- non-crystalline InGaZnO₄ formed by cooling at 270 kelvin per picosecond, O atom (bonded to 2 In and 1 Ga; 3.78 Å from the defect) at an O vacancy holding one H (charge +1; as H on metal; the missing O was bonded to 2 In and 1 Ga; nearest metals Ga at 1.9 Å, In at 2.1 Å, In at 2.5 Å, Ga at 3.5 Å and In at 3.5 Å): LAK on r2SCAN geometries (remark: such values missed their lab check; a learned potential made the glass; the sign means little, as η is near 1) quadrupole coupling C_Q of ¹⁷O -4.18 MHz